Simulation summary

CsSrSbO3 (space group P3), temperature: 300 | Boltzmann equation in PET-MAD, on a structure that the potential relaxed and DFT didn't | off-diagonal fraction κ_OD/κ_L at 300 K (phonon Boltzmann transport, MLFF) 12.79 % | proportion of heat-carrying phonon scattering due to 4-phonon interactions at 300 K (Peierls-Boltzmann equation, machine-learning force field) 9.7 % | MFP below which phonons contribute 50% of κ_lat at 300 K (ML potential, BTE) 24.1 nm | κ_L along a at 300 K (MLIP, BTE) 1.74 W/mK | b-axis lattice thermal conductivity at 300 K (machine-learned interatomic potential, phonon BTE) 1.74 W/mK | lattice contribution to the c-axis thermal conductivity at 300 K from Boltzmann transport theory with a machine learning potential (MLP) 0.68 W/mK
Sc10O6Se9 (space group P-1, No. 2), temperature: 300 | Boltzmann equation in PET-MAD, on a structure that the potential relaxed and DFT didn't | off-diagonal fraction κ_OD/κ_L at 300 K (phonon Boltzmann transport, MLFF) 19.11 % | proportion of heat-carrying phonon scattering due to 4-phonon interactions at 300 K (Peierls-Boltzmann equation, machine-learning force field) 5.7 % | MFP below which phonons contribute 50% of κ_lat at 300 K (ML potential, BTE) 36.7 nm | κ_L along a at 300 K (MLIP, BTE) 2.78 W/mK | b-axis lattice thermal conductivity at 300 K (machine-learned interatomic potential, phonon BTE) 2.49 W/mK | lattice contribution to the c-axis thermal conductivity at 300 K from Boltzmann transport theory with a machine learning potential (MLP) 2.47 W/mK
NiGeO3 (space group P21/c, No. 14), temperature: 300 | Boltzmann equation in PET-OMat, on a structure that the potential relaxed and DFT didn't | off-diagonal fraction κ_OD/κ_L at 300 K (phonon Boltzmann transport, MLFF) 8.15 % | proportion of heat-carrying phonon scattering due to 4-phonon interactions at 300 K (Peierls-Boltzmann equation, machine-learning force field) 4.4 % | MFP below which phonons contribute 50% of κ_lat at 300 K (ML potential, BTE) 51.4 nm | κ_L along a at 300 K (MLIP, BTE) 5.94 W/mK | b-axis lattice thermal conductivity at 300 K (machine-learned interatomic potential, phonon BTE) 5.22 W/mK | lattice contribution to the c-axis thermal conductivity at 300 K from Boltzmann transport theory with a machine learning potential (MLP) 7.91 W/mK
K3Sc2As3O12 (space group Ia-3d, No. 230), temperature: 300 | Boltzmann equation in PET-MAD, on a structure that the potential relaxed and DFT didn't | off-diagonal fraction κ_OD/κ_L at 300 K (phonon Boltzmann transport, MLFF) 18.23 % | proportion of heat-carrying phonon scattering due to 4-phonon interactions at 300 K (Peierls-Boltzmann equation, machine-learning force field) 3.7 % | MFP below which phonons contribute 50% of κ_lat at 300 K (ML potential, BTE) 43.9 nm | κ_L along a at 300 K (MLIP, BTE) 4.60 W/mK | b-axis lattice thermal conductivity at 300 K (machine-learned interatomic potential, phonon BTE) 4.60 W/mK | lattice contribution to the c-axis thermal conductivity at 300 K from Boltzmann transport theory with a machine learning potential (MLP) 4.60 W/mK
HfSnO4 (space group Cmmm, No. 65), temperature: 300 | Boltzmann equation in PET-MAD, on a structure that the potential relaxed and DFT didn't | off-diagonal fraction κ_OD/κ_L at 300 K (phonon Boltzmann transport, MLFF) 0.68 % | proportion of heat-carrying phonon scattering due to 4-phonon interactions at 300 K (Peierls-Boltzmann equation, machine-learning force field) 4.1 % | MFP below which phonons contribute 50% of κ_lat at 300 K (ML potential, BTE) 68.6 nm | κ_L along a at 300 K (MLIP, BTE) 24.59 W/mK | b-axis lattice thermal conductivity at 300 K (machine-learned interatomic potential, phonon BTE) 26.53 W/mK | lattice contribution to the c-axis thermal conductivity at 300 K from Boltzmann transport theory with a machine learning potential (MLP) 44.56 W/mK
CaPtIr2O6 (space group C2/m), temperature: 300 | Boltzmann equation in PET-MAD, on a structure that the potential relaxed and DFT didn't | off-diagonal fraction κ_OD/κ_L at 300 K (phonon Boltzmann transport, MLFF) 2.00 % | proportion of heat-carrying phonon scattering due to 4-phonon interactions at 300 K (Peierls-Boltzmann equation, machine-learning force field) 8.0 % | MFP below which phonons contribute 50% of κ_lat at 300 K (ML potential, BTE) 51.4 nm | κ_L along a at 300 K (MLIP, BTE) 29.90 W/mK | b-axis lattice thermal conductivity at 300 K (machine-learned interatomic potential, phonon BTE) 25.43 W/mK | lattice contribution to the c-axis thermal conductivity at 300 K from Boltzmann transport theory with a machine learning potential (MLP) 5.91 W/mK
samarium disulfide (SmS2) (space group C2/m, No. 12), temperature: 300 | Boltzmann equation in PET-OMat, on a structure that the potential relaxed and DFT didn't | off-diagonal fraction κ_OD/κ_L at 300 K (phonon Boltzmann transport, MLFF) 1.76 % | proportion of heat-carrying phonon scattering due to 4-phonon interactions at 300 K (Peierls-Boltzmann equation, machine-learning force field) 4.9 % | MFP below which phonons contribute 50% of κ_lat at 300 K (ML potential, BTE) 36.8 nm | κ_L along a at 300 K (MLIP, BTE) 6.76 W/mK | b-axis lattice thermal conductivity at 300 K (machine-learned interatomic potential, phonon BTE) 5.19 W/mK | lattice contribution to the c-axis thermal conductivity at 300 K from Boltzmann transport theory with a machine learning potential (MLP) 5.22 W/mK
AgAsS2 (space group R-3), temperature: 300 | Boltzmann equation in PET-MAD, on a structure that the potential relaxed and DFT didn't | off-diagonal fraction κ_OD/κ_L at 300 K (phonon Boltzmann transport, MLFF) 31.77 % | proportion of heat-carrying phonon scattering due to 4-phonon interactions at 300 K (Peierls-Boltzmann equation, machine-learning force field) 14.5 % | MFP below which phonons contribute 50% of κ_lat at 300 K (ML potential, BTE) 20.2 nm | κ_L along a at 300 K (MLIP, BTE) 0.53 W/mK | b-axis lattice thermal conductivity at 300 K (machine-learned interatomic potential, phonon BTE) 0.53 W/mK | lattice contribution to the c-axis thermal conductivity at 300 K from Boltzmann transport theory with a machine learning potential (MLP) 0.39 W/mK